| formula | system | functional | remark | W 4f7/2 BE (vs. EF, one-point calibration to experiment) [eV] | W 4f7/2 binding energy shift relative to the substrate peak [eV] |
|---|---|---|---|---|---|
| clean W(110) | surface W atom (bonded to 10 W, and to C and Al of the adsorbate; 0.1 Å above the adsorbate-free surface's top heavy atom; one of 2 alike) beside intact adsorbed AlEt3, adsorption density 0.88 nm⁻² | PBEsol ΔSCF on r²SCAN+rVV10 geometries | its lab check passed, but had no case like this; at best metastable, as a reacted form is lower | 31.13 | -0.26 |